Calculated properties

[r2SCAN on r2SCAN+rVV10 geometries] clean W(110), surface W atom (bonded to H and 10 W; level with the adsorbate-free surface's top heavy atom; one of 2 alike) beside reacted NH2 (split into NH (on W) and H (on W)), surface concentration Γ = 0.88 nm⁻² (remark: other products may be lower): Bader charge of W (ground state) = 0.07 e, Bader charge of W (with the core hole, counting its charge) = -0.51 e
[CCSD(T)//PBE0-D3(BJ)] gas-phase reaction SiI(OMe)3 → SiI(OMe)2 + OMe (remark: not checked against measurements): bond dissociation enthalpy at 298 K = 504.7 kJ/mol
[rev-vdW-DF2//r2SCAN+rVV10] O2 adsorbed at the a-HfO2 surface with an F density of 6.7 per nm², molecular adsorbate, areal density 0.84 nm⁻² (remark: not checked against measurements; one small patch, and a learned potential made the glass; the surface is metastable, as it has a lower form): adsorption energy (negative if bound) = -0.21 eV
[DFT-HSE06] F occupying the oxygen site in amorphous 5:1:6 In-Ga-Zn oxide, O site coordinated by two Zn (1.99, 2.12 Å) and two In (2.05, 2.31 Å) in the pristine host, Fermi level at CBM, relative to ½F2 and ½O2 (remark: a learned potential made the glass; not checked against measurements; one site in one model): formation energy (charge +1) = -1.42 eV